Calculated properties

| formula | space group | functional | ρ (I ∥ a) at 300 K [μΩ cm] | ρ_c(300 K) [μΩ cm] |
|---|---|---|---|---|
| L21 InAu₂U | - | DFT (PBEsol) | 64 | 110 |
| tetragonal ZrGdSb | I4/mmm | DFT (PBEsol) | 37 | 81 |